Computed values

With RPBE//rev-vdW-DF2, we obtain for conversion of the ring species cyclo[CH2CH2CH2CH2CH2CH2]* to cyclo[CH2CH2CH2CH2CH2CH]* with release of H* onto Mo(321) (remark: not checked against measurements) a reaction energy (each species adsorbed separately) of -0.73 eV. Calculations on a fluorine–nitrogen defect pair (F_i–N_O) in α-quartz SiO2 [P3_221] (charge 0, C1 symmetry, local vibrational mode: the only one, shared by the defect's N and F, in a phonon gap) with DFT-r2SCAN (remark: its lab check passed, but had no case like this) yield a harmonic wavenumber of 979 cm-1, a harmonic wavenumber (¹⁵N in place of ¹⁴N at the defect's N) of 961 cm-1 and a harmonic wavenumber (³⁰Si in place of ²⁸Si at a Si 1.71 Å from the defect's N) of 978 cm-1. With HSE06 on r²SCAN geometries, we obtain for an O atom (bonded to 2 Ga and 1 Zn; 3.27 Å from the defect) at an O vacancy holding one H (charge +1; as H on metal; the missing O was bonded to 1 Ga and 3 Zn; nearest metals Zn at 1.7 Å, Zn at 1.8 Å, Zn at 2.6 Å, Ga at 3.2 Å and Ga at 3.2 Å) in amorphous Ga-Zn-O with Ga:Zn = 1:1 (remark: such values missed their lab check; a learned potential made the glass; includes a lasting rearrangement of the glass) a quadrupole coupling C_Q of ¹⁷O of 5.93 MHz. With DFT-HSE06, we obtain for two H sitting in one O vacancy of amorphous In-Ga-Zn oxide having In:Ga:Zn = 2:1:2 (average over sites) (remark: a learned potential made the glass; not checked against measurements) a reaction energy per H of filling the vacancy from H2 gas (negative if favourable) (charge 0 when empty and 0 when filled, Fermi level at the conduction band minimum) of 0.17 eV and a reaction energy per H of filling the vacancy from H2 gas (negative if favourable) (charge +2 when empty and 0 when filled, Fermi level at the conduction band minimum) of 0.21 eV. Calculations on the reaction OH* + imidazole → N2C3H3* + H2O on amorphous Al2O3 with 7.2 OH per 100 Å² of surface (1.11 nm² supercell, gas pressure 10 Pa) with transition-state theory on rev-vdW-DF2//r²SCAN+rVV10 (remark: this method missed its lab check on sticking probabilities; one patch of a glass that a learned potential made; other bonds change too; the slab has a lower form) yield a log10 of the net rate per site in s⁻¹, ignoring competing reactions (150 °C) of -11.4, a log10 of the net rate per site in s⁻¹, ignoring competing reactions (250 °C) of -6.4, a log10 of the net rate per site in s⁻¹, ignoring competing reactions (350 °C) of -4.7 and a log10 of the net rate per site in s⁻¹, ignoring competing reactions (450 °C) of -3.6. With r²SCAN+rVV10 on r²SCAN geometries, we obtain for amorphous SiO2 with one added Zn atom (charge 0 e, most stable site in each amorphous cell, cell-averaged) (remark: not checked against measurements; a learned potential made the glass) a solution energy (against bulk Zn) of 1.35 eV and a solution energy (against a free Zn atom) of -0.33 eV. Calculations on the reaction Hf(N(CH3)2)* → Hf* + N(CH3)2* on Hf/N-terminated HfN(100) with r²SCAN+rVV10//rev-vdW-DF2 (remark: the same calculation in rev-vdW-DF2 missed its lab check; the program warned about an electronic state) yield an activation barrier from the adsorbed reactant of 1.25 eV. With HSE06-D3(BJ)//r²SCAN+rVV10, we obtain for the etch step (*Si)3SiBr + HF(g) → (*Si)2SiBrF + *SiH (HF breaking the Si-Si back bond) on H-terminated Si(111) (one H per surface Si atom) (1.15 nm² surface cell) (remark: not checked against measurements; other bonds change too) a reaction energy (from the separated reactants to the product) of 0.05 eV.